Calculated properties

[DFT (r2SCAN)] amorphous InGaZnO4, Ga atom (bonded to 4 O; 3.57 Å from the defect) at an O vacancy holding one H (charge +1; as H on metal; the missing O was bonded to 3 In and 1 Zn; nearest metals Zn at 1.8 Å, In at 2.1 Å, In at 2.4 Å, In at 2.5 Å and Ga at 3.6 Å) (remark: not checked against measurements; a learned potential made the glass; without the cell's charged background, about 0.2 eV higher per unit of positive charge; with the core hole its sign may differ): initial-state Ga 1s core-level binding energy shift relative to the Ga average in the defect-free film = 0.05 eV, Ga 1s BE shift (initial state only, same atom, defective minus pristine) = 0.15 eV